compound  space group  system  theory  remark  result  experiment
CuAl  P21/m, no. 11  (010)-oriented surface, 8.0 Å thin film  r²SCAN  -  theoretical VBM–CBM gap 0.00 eV  bulk CuAl (body-centered orthorhombic): band gap 0 eV (metallic, no gap)
Cu4Ni4Rh  I4/mmm, no. 139  (100)-oriented surface, 7.6 Å thin film  GGA-PBEsol  -  work function Φ 4.60 eV  -
Al6Ni3Pt  P3m1, no. 156  (11-20)-oriented surface, 6.1 Å thin film  GGA-PBEsol  -  work function Φ 4.75 eV  -
Sr4SbTe2Cl  I4/mmm, no. 139  (100)-oriented surface, 9.8 Å thin film  SevenNet-0 (machine-learned potential)  -  surface energy per unit area 0.23 J/m^2  -
rock-salt ZrC  Fm-3m, no. 225  silver dopant on a zirconium site (AgZr), 1 of 16 replaced  r²SCAN+D3(BJ)-ATM  -  substitution energy E_sub 7.32 eV  -
delta-MoN  P63mc, no. 186  aluminum dopant on a molybdenum site (AlMo) (site 1 of 2), 1 of 16 replaced  LDA  doubtful: it includes the strain energy of another functional's geometry  substitution energy E_sub 0.37 eV  -
ordered Sn0.75Si0.25O2  Immm, no. 71  -  r²SCAN  -  unit-cell parameter a 6.140 Å; lattice parameter b 6.541 Å; c 6.555 Å  -
Ga2InTe2Se  Cm, no. 8  -  PET-MAD-S 1.6+D3(BJ) (machine-learned potential)  -  bulk modulus B 24 GPa  -
Pt5SSe8Te  P3m1  neutral Pt vacancy (site 5 of 5), 45-atom cell  HSE06+D3(BJ)  -  electronic DOS in a window of about ±0.4 eV centered on the Fermi energy 0.188 states/eV per atom  -
Sc3Ga  Pm-3m  (111) surface, 10.0 Å film  GGA-PBEsol  -  work function Φ 3.76 eV  -
AlTaB  Cmcm, no. 63  (001)-oriented surface, 6.2 Å thin film  r²SCAN  -  surface energy per unit area 2.58 J/m^2  -
Ti3MgO6  -  (11-20)-oriented film, thickness: approx. 8 Å, indexing: ordered cell, substitution: C for outermost O  HISS  -  conduction band minimum below the vacuum level 4.33 eV  -